Calculated properties

Compound & System & Functional & Remark & Result \\
\hline
Si-N bond scission by aqueous HF in Si(NHSiH₃)F₂-NHSiH₃ (a model cluster for Si3N4) & 1 M etchant, 3 more waters treated explicitly, associative channel & LC-ωPBE-D3(BJ)/SMD//B3LYP-D4 & this method missed its lab check & Gibbs free energy of the reactant complex relative to the separated reactants at 25 °C 31.1 kJ mol⁻¹; free energy of activation from the separated reactants to the first transition state at 25 °C (Si–F bond formation with 2 hydrogen transfers) 43.0 kJ mol⁻¹; relative Gibbs energy of intermediate 1 (adduct, 25 °C, separated reactants = 0) 19.0 kJ mol⁻¹; ΔG of the second intermediate vs. separated reactants (adduct, 25 °C) -12.4 kJ mol⁻¹; Gibbs energy ΔG of the post-reactive complex relative to the reactants at infinite separation (25 °C) -40.0 kJ mol⁻¹ \\
aqueous cleavage of the Si-O bond of Si(OH)3-OC2H5 (a cluster model of deposited SiO2) by acid hydrolysis with H3O⁺ & 1 M etchant, 3 more waters treated explicitly, associative channel & r²SCAN-D4/SMD//B3LYP-D4 & this method missed its lab check; probably too high, as the hydronium must stay beside the bond & Gibbs free energy of the reactant complex relative to the separated reactants at 25 °C 23.0 kJ mol⁻¹; ΔG at 25 °C from the separated reactants to the first transition state (Si–O bond formation with hydrogen transfer) 63.5 kJ mol⁻¹; free energy of the adduct intermediate relative to the isolated reactants at 25 °C 57.5 kJ mol⁻¹; ΔG‡ of the second TS (Si–O scission with H transfer, 25 °C) measured from the separated reactants 60.9 kJ mol⁻¹; Gibbs energy ΔG of the post-reactive complex relative to the reactants at infinite separation (25 °C) 19.9 kJ mol⁻¹ \\
reaction of HF with MoO₂(OH)–OMoO₂OH (model compound for MoO₃) that cleaves the Mo–O linkage in aqueous solution & 3 additional explicit water molecules, 1 M etchant, pathway in which the metal first binds the incoming group & PBE0-D3(BJ)/SMD//B3LYP-D4 & this method missed its lab check; includes the metal's uptake of water; the metal may hold too few waters; forms with a further bridge, which can be much lower, were left out & Gibbs free energy of the reactant complex relative to the separated reactants at 25 °C 2.6 kJ mol⁻¹; ΔG at 25 °C from the separated reactants to the first transition state (Mo–F bond formation with hydrogen transfer) 18.7 kJ mol⁻¹; ΔG of the intermediate vs. separated reactants (bond intact, new ligand other than H2O on the metal, 25 °C) -15.1 kJ mol⁻¹; Gibbs free energy change ΔG on going from the separated reactants to the second TS (Mo–O scission) at 25 °C 27.0 kJ mol⁻¹; Gibbs energy ΔG of the post-reactive complex relative to the reactants at infinite separation (25 °C) 3.3 kJ mol⁻¹ \\
Si–H bond-breaking reaction of silicon with H₃PO₄ in aqueous media (cluster model: SiH(SiH₃)₂–H) & 1 M etchant, +3 explicit H2O, direct reaction, no adduct formed & ωB97M-V/SMD//B3LYP-D4 & this method missed its lab check & Gibbs free energy of the reactant complex relative to the separated reactants at 25 °C 30.3 kJ mol⁻¹; activation free energy ΔG‡ for Si–H scission with Si–O bond formation and 2 H transfers at 25 °C (referenced to infinitely separated reactants) 113.0 kJ mol⁻¹; Gibbs energy ΔG of the post-reactive complex relative to the reactants at infinite separation (25 °C) -23.8 kJ mol⁻¹ \\
acetic acid-assisted cleavage of the Si-Si bond in the Si model cluster Si(OH)₃-SiH₃ by HF in water & associative reaction path, 1 M etchant as a preformed complex, 3 added explicit waters & ωB97M-V/SMD//B3LYP-D4 & this method missed its lab check & Gibbs free energy of the reactant complex relative to the separated reactants at 25 °C 16.5 kJ mol⁻¹; relative Gibbs energy of TS1 (Si-F formation, 25 °C, separated reactants taken as zero) 52.0 kJ mol⁻¹; free energy of the adduct intermediate relative to the isolated reactants at 25 °C 38.9 kJ mol⁻¹; free energy of the second transition state (Si–Si bond breaking with hydrogen transfer) with respect to the isolated reactants at 25 °C 68.1 kJ mol⁻¹; Gibbs energy ΔG of the post-reactive complex relative to the reactants at infinite separation (25 °C) -120.6 kJ mol⁻¹ \\
reaction of HCl with Zr(OH)₃–OZr(OH)₃ (model compound for ZrO₂) that cleaves the Zr–O linkage in aqueous solution & with 3 extra waters treated explicitly, 1 mol L⁻¹ preassembled etchant, metal first coordinates the incoming group & LC-ωPBE-D3(BJ)/SMD//B3LYP-D4 & this method missed its lab check; includes the metal's uptake of water; the metal may hold too few waters; forms with a further bridge, which can be much lower, were left out & Gibbs free energy of the reactant complex relative to the separated reactants at 25 °C -96.2 kJ mol⁻¹; relative Gibbs energy of TS1 (Zr-Cl formation, 25 °C, separated reactants taken as zero) -87.7 kJ mol⁻¹; ΔG of the intermediate vs. separated reactants (bond intact, new ligand other than H2O on the metal, 25 °C) -119.1 kJ mol⁻¹; Gibbs free energy change ΔG on going from the separated reactants to the second TS (Zr–O scission) at 25 °C -70.6 kJ mol⁻¹; Gibbs energy ΔG of the post-reactive complex relative to the reactants at infinite separation (25 °C) -85.9 kJ mol⁻¹ \\
aqueous reaction of OH⁻ and N(CH₃)₄⁺ with Si(OH)₃-NH₂ (a model cluster for Si3N4) that breaks the Si–N bond & associative reaction path, 1 M etchant as a preformed complex, 3 added explicit waters & ωB97M-V/C-PCM//B3LYP-D4 & this method missed its lab check & Gibbs free energy of the reactant complex relative to the separated reactants at 25 °C -20.7 kJ mol⁻¹; relative Gibbs energy of TS1 (Si-O formation, 25 °C, separated reactants taken as zero) 41.1 kJ mol⁻¹; relative Gibbs energy of intermediate 1 (adduct, 25 °C, separated reactants = 0) 18.5 kJ mol⁻¹; TS2 free energy referenced to the free reactants (H-transfer step, T = 25 °C) 18.9 kJ mol⁻¹; ΔG of the second intermediate vs. separated reactants (adduct, 25 °C) 1.6 kJ mol⁻¹; relative Gibbs energy of intermediate 3 (adduct, 25 °C, separated reactants = 0) -8.9 kJ mol⁻¹ \\
aqueous cleavage of the In-O bond of In(OH)2(H2O)-OZn(OH)(H2O)2 (a cluster model of an oxide of In, Ga, Zn or Sn, such as IGZO or ITO) by HCl & with 3 extra waters treated explicitly, 1 mol L⁻¹ preassembled etchant, metal first coordinates the incoming group & r²SCAN-D4/SMD//B3LYP-D4 & this method missed its lab check; includes the metal's uptake of water; the metal may hold too few waters; forms with a further bridge, which can be much lower, were left out & Gibbs free energy of the reactant complex relative to the separated reactants at 25 °C -62.9 kJ mol⁻¹; relative Gibbs energy of TS1 (In-Cl formation, 25 °C, separated reactants taken as zero) -47.6 kJ mol⁻¹; Gibbs energy change at 25 °C from the separated reactants to the first intermediate (bond uncleaved, metal bearing a new group other than water) -80.6 kJ mol⁻¹; TS2 free energy referenced to the free reactants (H-transfer step, T = 25 °C) -63.5 kJ mol⁻¹; Gibbs free energy of the second intermediate (bond intact, new non-water ligand on the metal) relative to the separated reactants at 25 °C -58.0 kJ mol⁻¹; Gibbs energy ΔG of the In–O bond-breaking transition state TS3 at 25 °C referenced to infinitely separated reactants -47.1 kJ mol⁻¹ \\
B–O bond cleavage in the borosilicate glass cluster model [B(OH)F₂-OSiH₃]⁻ by OH⁻ in aqueous solution & extra explicit H2O: 3, etchant: 1 mol/L, mechanism: dissociative & ωB97M-V/SMD//B3LYP-D4 & this method missed its lab check; continuum solvation is poor at so high a charge & Gibbs free energy of the reactant complex relative to the separated reactants at 25 °C 30.6 kJ mol⁻¹; Gibbs energy of the first transition state relative to the separated reactants (B-O breaks, 25 °C) 89.6 kJ/mol; Gibbs free energy of the intermediate (bond cleaved, nothing in its place) relative to the separated reactants at 25 °C 71.8 kJ mol⁻¹; free energy of the B–O bond-forming/H-transfer transition state TS2 at 25 °C relative to the reactants at infinite separation 92.0 kJ mol⁻¹; Gibbs energy ΔG of the post-reactive complex relative to the reactants at infinite separation (25 °C) 10.4 kJ mol⁻¹ \\
the aqueous oxidation of the Ge-Ge bond of GeH(OH)2-GeH3 (a cluster model of germanium) by H2O2 & 3 further explicit waters, etchant at 1 mol/L, multistep oxidation & r²SCAN-D4/SMD//B3LYP-D4 & this method missed its lab check & Gibbs free energy of the reactant complex relative to the separated reactants at 25 °C 12.8 kJ mol⁻¹; free energy of the adduct intermediate relative to the isolated reactants at 25 °C 66.6 kJ mol⁻¹; G_rel of TS2 (Ge–O formation, Ge–Ge and O–O scission, 25 °C, zero at isolated reactants) 91.5 kJ mol⁻¹; Gibbs energy ΔG of the post-reactive complex relative to the reactants at infinite separation (25 °C) -359.9 kJ mol⁻¹ \\
aqueous cleavage of the Si-Ge bond of Si(OSiH3)2(GeH3)-GeH3 (a cluster model of SiGe under its native oxide) by F⁻ & 1 M etchant, 3 more waters treated explicitly, associative channel & r²SCAN-D4/SMD//B3LYP-D4 & this method missed its lab check & Gibbs free energy of the reactant complex relative to the separated reactants at 25 °C 40.5 kJ mol⁻¹; relative Gibbs energy of intermediate 1 (adduct, 25 °C, separated reactants = 0) 25.1 kJ mol⁻¹; Gibbs free energy change ΔG on going from the separated reactants to the second TS (Si–Ge scission) at 25 °C 39.1 kJ mol⁻¹; G(INT2) − G(separated reactants) at 25 °C (bond broken, new group on the center) 20.6 kJ mol⁻¹; G_rel of intermediate 3 (bond cleaved, new substituent on the central atom, 25 °C, zero at isolated reactants) 31.6 kJ mol⁻¹; Gibbs energy ΔG of the post-reactive complex relative to the reactants at infinite separation (25 °C) -66.5 kJ mol⁻¹ \\
the aqueous cleavage of the Hf-N bond of Hf(NH2)3-NHHf(NH2)3 (a cluster model of a nitrogen-rich nitride of Hf) by HF2⁻ & 3 further explicit waters, etchant at 1 mol/L, a path on which the metal first binds the new group & ωB97M-V/C-PCM//B3LYP-D4 & this method missed its lab check; includes the metal's uptake of water; the metal may hold too few waters; forms with a further bridge, which can be much lower, were left out & Gibbs free energy of the reactant complex relative to the separated reactants at 25 °C -276.3 kJ mol⁻¹; Gibbs energy change at 25 °C from the separated reactants to the first intermediate (bond uncleaved, metal bearing a new group other than water) -371.4 kJ mol⁻¹; relative free energy of TS2 at 25 °C (Hf-F bond formation, separated reactants taken as zero) -326.2 kJ mol⁻¹; Gibbs free energy of the second intermediate (bond intact, new non-water ligand on the metal) relative to the separated reactants at 25 °C -403.2 kJ mol⁻¹; ΔG(TS3, H transfer) vs. separated reactants at 25 °C -352.5 kJ mol⁻¹; ΔG of INT3 vs. separated reactants (bond intact, new ligand other than H2O on the metal, 25 °C) -360.3 kJ mol⁻¹ \\